First-principles data

## Co3Si [Fm-3m], on the lattice of Ru3Si
WC results
calculated band gap: 0.0 eV
experiment: unstrained Co3Si (phase not stated): band gap = 0 eV (metallic, no gap)

## Cd7ZnS6Se2 [P3m1]
TASK results
calculated band gap: 2.3 eV

## SnInMgSb [P4mm], +1.5% [001] uniaxial strain, lateral dimensions fixed
HSE results
calculated band gap: 0.0 eV

## carbonyl sulphide [R3m]
HSE06+D3 results
calculated band gap: 6.2 eV